Simulation summary

A substitutional Hg impurity at the Si site in zinc blende SiGe (an ordered alloy, charge -1, spin 1/2, about Cs symmetry) was studied in DD-PBE0 on HSE06 geometries (remark: sensitive to the k-mesh), where its integrated spin density summed over all Ge sites equals 0.58 electrons, its integrated spin density summed over all Hg sites equals 0.11 electrons and its integrated spin density summed over all Si sites equals 0.31 electrons.